bare Ir(111) surface, surface Ir atom (bonded to 9 Ir, and to C of the adsorbate; 0.2 Å above the adsorbate-free surface's top heavy atom) beside intact adsorbed MgCp2, adsorbate coverage of 0.98 per nm² by r2SCAN ΔSCF on r2SCAN+rVV10 geometries (remark: its lab check passed, but had no case like this; partly dissociated, with a bond stretched by over 18%) → core-level Ir 4f7/2 binding energy (from the Fermi level, calibrated to one measured line) 60.51 eV, core-level Ir 4f7/2 binding-energy shift (relative to the substrate's own line) -0.30 eV, initial-state part of the Ir 4f7/2 shift (relative to the substrate's own line) -0.40 eV, final-state (screening) part of the Ir 4f7/2 shift (relative to the substrate's own line) 0.10 eV